Computed values

unpassivated Si(111) surface in the 2×2 adatom–rest-atom structure, B atom (in BCl2; bonded to 2 Cl, and to Si of the surface) of reacted BCl3 (split into BCl2 (on Si) and Cl (on Si)), at a coverage of 0.65/nm² by HSE06 ΔSCF on r²SCAN+rVV10 geometries (remark: not checked against measurements; the real surface's full reconstruction is left out; other products may be lower; less sure, as electrons probably drifted into a level that the hole pulls down) => B 1s core-level shift with respect to B bound to 3 Cl atoms in gaseous BCl3 -4.16 eV